First-principles data

When a Cl atom (bonded to Al of the surface) of reacted AlMe2Cl (split into C2H6Al (on Al and O) and Cl (on Al)) on pristine surface of amorphous Al2O3 (coverage 0.90 per nm²) is calculated with r2SCAN+rVV10 (remark: one small patch, and a learned potential made the glass; other products may be lower), the bond length Cl-Al (to the surface) is 2.21 Å and the height above the adsorbate-free surface's top heavy atom is 0.5 Å.